At the LDA level, monoclinic Na2SnCd2Te4 (C2/m, monoclinic) shows a volume of 29.5 Å³/atom.

At the GW (G0W0@HSE06) level, monoclinic ordered CdS0.25Se0.75 (Pm, monoclinic) (+1.6% biaxial strain in the (001) plane) shows a calculated band-gap energy of 1.62 eV.

According to PET-OMAD-S (machine-learned potential), trigonal Li2SnSTe2 (P3m1, trigonal) has an enthalpy of formation of -0.59 eV per atom.

According to BEEF-vdW, IrSbTe (Pca21) has an enthalpy of formation of -0.36 eV per atom.